First-principles data

| Formula | Case | Method | Remark | Defect level (0/-2) above E_V of 4H-SiC [eV] |
|---|---|---|---|---|
| carbon substituted for silicon near the interface of SiO2 with the (11-20) face of 4H-SiC | 2.0 Å into the amorphous SiO2 from interface 2, at a site bonded to 1 C + 3 O | HISS | one site in one model; not converged with the cell's size; the same calculation in HSE06 missed its lab check | 3.60 |